DFT results

* amorphous Si52Sc23Al15La10 oxynitride with 21% N: a learned potential ρ_mass 3.354 g/cm³, number density 77.39 atoms/nm³, mean coordination number (CN) of cations 4.755
* melt-quenched amorphous Ge–Si–Se–S (25 at.% Ge, 8 at.% Si, 33 at.% Se and 34 at.% S): r²SCAN+rVV10 (remark: a learned potential made the glass) mass density ρm 3.210 g/cm³, Young's modulus of elasticity 14.9 GPa, average CN 2.65, mean bond length 2.281 angstrom, formation energy -0.307 eV/atom
* amorphous Zr67Ni33: DFT-r2SCAN (remark: a learned potential made the glass) mass density ρm 7.103 g/cm³, average CN 12.3, mean bond length 2.998 angstrom, formation energy -0.183 eV/atom
* melt-quenched amorphous SbSe (atomic ratio Sb:Se = 25:75): a learned potential ρ_mass 4.965 g/cm³, number density 33.34 atoms/nm³
* melt-quenched amorphous SiBON (29.8 at.% Si, 9.9 at.% B, 32 at.% O and 28.3 at.% N): r²SCAN+rVV10 (remark: a learned potential made the glass) mass density ρm 2.470 g/cm³, Young's modulus of elasticity 125 GPa, cation coordination number (mean) 3.74, mean bond length 1.636 angstrom, formation energy -1.89 eV/atom
* melt-quenched amorphous zirconium yttrium hafnium oxide (Y/(Zr+Y+Hf) = 0.21, Hf/(Zr+Y+Hf) = 0.09): r²SCAN+rVV10 (remark: a learned potential made the glass) mass density ρm 5.798 g/cm³, Young's modulus of elasticity 140 GPa, cation coordination number (mean) 6.54, mean bond length 2.170 angstrom, formation energy -3.72 eV/atom
* melt-quenched amorphous silicon barium zirconium oxide (Ba/(Si+Ba+Zr) = 0.31, Zr/(Si+Ba+Zr) = 0.13): r²SCAN+rVV10 (remark: a learned potential made the glass) mass density ρm 3.821 g/cm³, Young's modulus of elasticity 54.8 GPa, cation coordination number (mean) 5.38, mean bond length 2.223 angstrom, formation energy -3.21 eV/atom
* amorphous Al46Si24Hf19Zr11 oxide: r²SCAN+rVV10 (remark: a learned potential made the glass) mass density ρm 4.504 g/cm³, Young's modulus of elasticity 126 GPa, cation coordination number (mean) 4.91, mean bond length 1.892 angstrom, formation energy -3.29 eV/atom
* amorphous In46Ga37Sn17 oxide: r²SCAN+rVV10 (remark: a learned potential made the glass) mass density ρm 6.286 g/cm³, Young's modulus of elasticity 106 GPa, cation coordination number (mean) 5.28, mean bond length 2.052 angstrom, formation energy -1.85 eV/atom
* amorphous La63Zr16Hf12Ti9 oxide: r²SCAN+rVV10 (remark: a learned potential made the glass) mass density ρm 6.308 g/cm³, Young's modulus of elasticity 99.4 GPa, cation coordination number (mean) 6.56, mean bond length 2.346 angstrom, formation energy -3.72 eV/atom
* a-CoY (atomic ratio Co:Y = 90:10): DFT-r2SCAN (remark: a learned potential made the glass) mass density ρm 8.106 g/cm³, average CN 12.4, mean bond length 2.610 angstrom, formation energy 0.0528 eV/atom
* amorphous P11Se89: r²SCAN+rVV10 (remark: a learned potential made the glass) mass density ρm 4.030 g/cm³, Young's modulus of elasticity 12.7 GPa, average CN 2.12, mean bond length 2.333 angstrom, formation energy 0.0679 eV/atom
* melt-quenched amorphous Zn-Sn-In-O (cation ratio Zn:Sn:In = 62:23:15): r²SCAN+rVV10 (remark: a learned potential made the glass) mass density ρm 6.093 g/cm³, Young's modulus of elasticity 101 GPa, cation coordination number (mean) 4.86, mean bond length 2.041 angstrom, formation energy -1.64 eV/atom
* melt-quenched amorphous indium zinc aluminum gallium oxide (Zn/(In+Zn+Al+Ga) = 0.3, Al/(In+Zn+Al+Ga) = 0.23, Ga/(In+Zn+Al+Ga) = 0.14): r²SCAN+rVV10 (remark: a learned potential made the glass) mass density ρm 5.432 g/cm³, Young's modulus of elasticity 104 GPa, cation coordination number (mean) 4.74, mean bond length 1.993 angstrom, formation energy -2.09 eV/atom
* amorphous Ni56Ta28P16: DFT-r2SCAN (remark: a learned potential made the glass) mass density ρm 11.53 g/cm³, average CN 11.8, mean bond length 2.603 angstrom, formation energy -0.361 eV/atom
* melt-quenched amorphous hafnium silicon zirconium oxide (Hf0.67Si0.27Zr0.06O2): r²SCAN+rVV10 (remark: a learned potential made the glass) mass density ρm 7.073 g/cm³, Young's modulus of elasticity 106 GPa, cation coordination number (mean) 5.63, mean bond length 2.010 angstrom, formation energy -3.48 eV/atom
* a-Fe–Ni–B (82 at.% Fe, 5 at.% Ni and 13 at.% B): DFT-r2SCAN (remark: a learned potential made the glass) mass density ρm 7.516 g/cm³, average CN 12.3, mean bond length 2.506 angstrom, formation energy 0.0665 eV/atom
* melt-quenched amorphous P–Te–Se (5 at.% P, 66 at.% Te and 29 at.% Se): r²SCAN+rVV10 (remark: a learned potential made the glass) mass density ρm 5.249 g/cm³, Young's modulus of elasticity 15.8 GPa, average CN 2.22, mean bond length 2.666 angstrom, formation energy 0.106 eV/atom
* melt-quenched amorphous SiBaAlON (22.8 at.% Si, 13.2 at.% Ba, 4 at.% Al, 50.4 at.% O and 9.6 at.% N): r²SCAN+rVV10 (remark: a learned potential made the glass) mass density ρm 3.745 g/cm³, Young's modulus of elasticity 65.8 GPa, cation coordination number (mean) 5.09, mean bond length 2.214 angstrom, formation energy -2.82 eV/atom
* melt-quenched amorphous Ga–Ge–Se (15 at.% Ga, 11 at.% Ge and 74 at.% Se): a learned potential ρ_mass 4.251 g/cm³, number density 33.29 atoms/nm³, mean coordination number (MCN) 2.599
* melt-quenched amorphous SiZrON (30.4 at.% Si, 8.6 at.% Zr, 27.5 at.% O and 33.6 at.% N): r²SCAN+rVV10 (remark: a learned potential made the glass) mass density ρm 3.403 g/cm³, Young's modulus of elasticity 151 GPa, cation coordination number (mean) 4.39, mean bond length 1.828 angstrom, formation energy -1.97 eV/atom
* amorphous In44Zn37Sn19 oxide: r²SCAN+rVV10 (remark: a learned potential made the glass) mass density ρm 6.467 g/cm³, Young's modulus of elasticity 105 GPa, cation coordination number (mean) 5.22, mean bond length 2.091 angstrom, formation energy -1.71 eV/atom
* amorphous Ge37S37Se26: r²SCAN+rVV10 (remark: a learned potential made the glass) mass density ρm 3.642 g/cm³, Young's modulus of elasticity 23.7 GPa, average CN 2.70, mean bond length 2.310 angstrom, formation energy -0.240 eV/atom
* melt-quenched amorphous Ge–Te (24 at.% Ge and 76 at.% Te): r²SCAN+rVV10 (remark: a learned potential made the glass) mass density ρm 5.318 g/cm³, Young's modulus of elasticity 18.2 GPa, average CN 2.56, mean bond length 2.695 angstrom, formation energy 0.0736 eV/atom
* melt-quenched amorphous In–Sb–Te (5 at.% In, 20 at.% Sb and 75 at.% Te): r²SCAN+rVV10 (remark: a learned potential made the glass) mass density ρm 5.867 g/cm³, Young's modulus of elasticity 22.3 GPa, average CN 2.69, mean bond length 2.894 angstrom, formation energy 0.00244 eV/atom
* melt-quenched amorphous As–Se (18 at.% As and 82 at.% Se): r²SCAN+rVV10 (remark: a learned potential made the glass) mass density ρm 4.278 g/cm³, Young's modulus of elasticity 12.7 GPa, average CN 2.17, mean bond length 2.391 angstrom, formation energy 0.0409 eV/atom
* melt-quenched amorphous aluminum magnesium silicon oxide (Mg/(Al+Mg+Si) = 0.36, Si/(Al+Mg+Si) = 0.14): a learned potential ρ_mass 2.802 g/cm³, number density 83.31 atoms/nm³, mean coordination number (CN) of cations 4.428
* melt-quenched amorphous aluminum yttrium oxide (Al0.5Y0.5O1.5): r²SCAN+rVV10 (remark: a learned potential made the glass) mass density ρm 4.256 g/cm³, Young's modulus of elasticity 119 GPa, cation coordination number (mean) 5.41, mean bond length 2.102 angstrom, formation energy -3.54 eV/atom
* melt-quenched amorphous lanthanum titanium niobium oxide (Ti/(La+Ti+Nb) = 0.38, Nb/(La+Ti+Nb) = 0.15): r²SCAN+rVV10 (remark: a learned potential made the glass) mass density ρm 5.321 g/cm³, Young's modulus of elasticity 103 GPa, cation coordination number (mean) 6.51, mean bond length 2.251 angstrom, formation energy -3.52 eV/atom
* a-W–Ni (62 at.% W and 38 at.% Ni): DFT-r2SCAN (remark: a learned potential made the glass) mass density ρm 16.09 g/cm³, average CN 12.5, mean bond length 2.722 angstrom, formation energy 0.256 eV/atom
* a-Fe–W–P (64 at.% Fe, 15 at.% W and 21 at.% P): DFT-r2SCAN (remark: a learned potential made the glass) mass density ρm 9.341 g/cm³, average CN 12.0, mean bond length 2.596 angstrom, formation energy -0.0155 eV/atom
* melt-quenched amorphous Ga–Ge–Si–Se (20 at.% Ga, 14 at.% Ge, 12 at.% Si and 54 at.% Se): r²SCAN+rVV10 (remark: a learned potential made the glass) mass density ρm 4.388 g/cm³, Young's modulus of elasticity 32.7 GPa, average CN 3.10, mean bond length 2.432 angstrom, formation energy -0.369 eV/atom